compound & space group & case & functional & remark & result \\
\hline
layered hexagonal (held flat) AlN with Ca on 16.7% of the cation sites and Ti on 16.7% of the cation sites & - & clamped to the wurtzite phase's (0001) plane at -3% biaxial strain, one quasi-random Al32Ca8Ti8N48 cell & r²SCAN & the same calculation in HSE06 missed its lab check & calculated band gap (counting any defect levels) 1.13 eV \\
Zr & P63/mmc & Zn migration by the interstitial mechanism & r²SCAN & not checked against measurements; a lower path may be missing; activation energies built on it missed their lab check & migration barrier in all three dimensions 0.26 eV \\
oxidation of SiH3-H at its Si-H bond by H2O2 with F⁻ ions in aqueous solution & - & stepwise oxidation, alternative to the lowest path found, 3 added explicit waters, 1 M preassembled etchant & LC-ωPBE-D3(BJ)/SMD//B3LYP-D4 & this method missed its lab check & overall free-energy barrier ΔG‡ (25 °C, largest climb from the reactants or any earlier minimum) 155.5 kJ mol⁻¹ \\
clean Ta(110) & - & ordered monolayer of the amine C4H11N (R-NH2 → RNH2*, R = butyl) & r²SCAN+rVV10 on rev-vdW-DF2 geometries & this kind of calculation missed its lab check & surface coverage that minimizes the energy per molecule (out of 3.72, 4.35 and 5.21) 3.72 molecules/nm² \\
the gas-phase oxidative addition NbHCp2 + NH3 → NbH2(NH2)Cp2 & - & - & transition-state theory with Eckart tunneling on PBE0-D3(BJ)//ωB97X-D3(BJ) & the same calculation in ωB97M-V missed its lab check on rates; needs a change of spin, so may be far slower; another path, which needs no crossing of spins, may set the rate; may be far slower at low pressure & decadic logarithm of the infinite-pressure rate coefficient in cm³ s⁻¹ molecule⁻¹ for the singlet route at 100 °C -20.8; decadic logarithm of the infinite-pressure rate coefficient in cm³ s⁻¹ molecule⁻¹ for the singlet route at 200 °C -19.4; decadic logarithm of the infinite-pressure rate coefficient in cm³ s⁻¹ molecule⁻¹ for the singlet route at 300 °C -18.4; decadic logarithm of the infinite-pressure rate coefficient in cm³ s⁻¹ molecule⁻¹ for the singlet route at 400 °C -17.7 \\
Ti solute occupying a host-atom site in the Σ5 (310)/[001] symmetric tilt GB of fcc Cu & - & GB coverage of one Ti atom per 0.20 nm², uniaxial strain along the GB normal at 0 K with no lateral strain, 40-site bicrystal supercell, shortest dimension 3.6 Å, 12 Å between GBs, zero strain at the solute-free bicrystal length, positive in tension & PBEsol & - & σn at ε = 18% 21.2 GPa; σn at ε = 21% 22.3 GPa; σn at ε = 22.5% 22.7 GPa; σn at ε = 23.25% 21.6 GPa \\
B-doped silica glass with B/Si = 4/15 (simulated as Si30B8O72) & - & reaction Si-O + HCl → Si-Cl + H-O of one molecule with one Si-O bond, for one 1.62 Å Si–O bond chosen for its low-energy transition state, attacked Si coordinated by 4 O, leaving O by 2 Si, Si–O–Si angle 127° & transition-state theory on r²SCAN+rVV10 & not checked against measurements; the glass is a bond-switching model; may be several orders of magnitude too high; rough, as the saddle's unstable mode wasn't resolved; no tunnelling or back reaction & log10 rate coefficient (s⁻¹, molecule already at the bond, 25 °C) -10.2; log₁₀ of the pseudo-first-order rate constant per bond in s⁻¹, in equilibrium with gas at 1 bar and 25 °C -10.4 \\
a-InGaZnO4 at a low density of 5.24 g/cm³ & - & Zn atom (bonded to 3 O; 2.48 Å from the defect) at interstitial H (charge +1; as a hydroxyl; nearest metals Zn at 2.5 Å, Zn at 2.6 Å, Ga at 3.3 Å, Zn at 3.4 Å and In at 3.4 Å) & HSE06 on r²SCAN geometries & such values missed their lab check; a learned potential made the glass; includes a lasting rearrangement of the glass & C_Q (e²qQ/h) of ⁶⁷Zn 55.7 MHz \\
PH2* → PH* + H* on θ-CuAl2(101) (Al/Cu-terminated) & - & - & rev-vdW-DF2 & - & P–H distance in the transition state, breaking bond 1.96 Å; transition-state imaginary-mode wavenumber with immobile slab atoms, sign dropped 869 cm-1; transition-state net Bader charge of the adsorbate -0.86 e; ΔZPE‡ (forward) -0.11 eV \\
amorphous In-Ga-Zn-O (In:Ga:Zn = 2:1:2) & - & O atom (neighbours In at 2.02 Å (which has 5 O), In at 2.16 Å (5 O), In at 2.24 Å (4 O); 3.88 Å from the defect) at an O vacancy holding one H (charge -1; as H on metal; the missing O was bonded to 3 In and 1 Ga; nearest metals Ga at 1.8 Å, In at 2.2 Å, In at 2.4 Å, In at 2.5 Å and Ga at 3.4 Å) & HSE06 ΔSCF on r²SCAN geometries & not checked against measurements; a learned potential made the glass; it may ionize in a larger cell; metals trap two of the electrons, and in HSE06 such forms are almost never as stable as charge +1; without the cell's charged background, about 0.2 eV higher per unit of positive charge & O 1s chemical shift in binding energy, referenced to the average of all O sites in the defect-free film -0.86 eV \\
α-cristobalite SiO2(101) terminated by 4.9 non-geminal single silanol groups per nm² & - & reaction O-VOCl2* + NH3 → O-VOCl(NH2)* + HCl (co-reactant's ligand exchange; following O-H* + VOCl3 → O-VOCl2* + HCl; the grafted V is bonded to one O of the surface), 1.63 nm² slab cell & r²SCAN+rVV10 & - & lower bound on the imaginary mode frequency at the first-order saddle point 955 cm-1 \\
tantalum trialuminide (TaAl3) & I4/mmm & D022 structure, uniaxial tension along [001] at a constant hydrostatic pressure of 4 GPa, all other stress components relaxed, stress and strain measured from the hydrostatic state & r²SCAN & past the first instability in r2SCAN & minimum acoustic wave modulus ρv_min² (17.5% strain in tension) 28.6 GPa; minimum acoustic wave modulus ρv_min² (20% strain in tension) 18.8 GPa; minimum acoustic wave modulus ρv_min² (22.5% strain in tension) 7.7 GPa \\
TiO2 in the rutile structure with Lu on 1 of the Ti sites and H on 1 of the interstitial sites in 16 formula units & - & minimum-energy configuration among those tried, relaxed to σ = 0, SG P1, ideal rutile axes a ≤ b, one domain, 0 K, constant strain & LDA & the same calculation in r2SCAN+rVV10 missed its lab check; the rutile cell can't hold a distortion that may lower it; the cell is polar, so this may be a frozen ferroelectric's response; undoped rutile TiO2 comes out much too soft & effective k value along c over ±1 MV/cm 223; induced polarization P_ind at E = 1 MV/cm (along c, stiffer polarity) 16.78 μC cm⁻²; dielectric energy density at 1 MV/cm along the stiffer of the ±c directions 7.60 J/cm³; induced polarization at 1 MV/cm in the softer direction along the c axis 22.61 μC cm⁻²; capacitive energy density at a c-axis field of 1 MV/cm (dielectrically softer polarity) 10.21 J/cm³ \\
platinum dialuminide (PtAl2) & Fm-3m & unsupported (110) film with a thickness of 0.63 nm, made, 3 atomic layers thick, [1-10] transport at 300 K, states projected onto atom-centered spheres & r²SCAN & - & G_layer/G_total (ballistic, layer 1 from the top, Al/Pt) 31.1 %; G_layer/G_total (ballistic, layer 2 from the top, Al/Pt) 37.7 % \\
Zn at the Ru(0001)/TiN(001) coincidence interface & - & one impurity atom per 1.01 nm², near-coincidence match of 16:11 surface cells, in-plane rotation 4.3°, misfit accommodated by straining TiN 3.1% and -0.2% & RPBE & the same calculation in r2SCAN missed its lab check; an idealized interface, with no sites tried inside the TiN & change in Griffith work of interfacial separation per solute atom (Rice-Wang, negative if embrittling), solute on the ruthenium fracture surface -0.27 eV \\
pristine C54 TiSi2(001) & - & N atom (bonded to 2 C and Hf, and to Ti of the surface; one of 2 alike) of intact adsorbed HfCp(NMe2)3, coverage 0.64 × 10¹⁴ cm⁻² & r²SCAN+rVV10 & the thin slab distorts; the surface is metastable, as it has a lower form; partly dissociated, with a bond stretched by over 18%; at best metastable, as a reacted form is lower & d_min(N–C) 1.47 Å; maximum N–C bond length 1.48 Å \\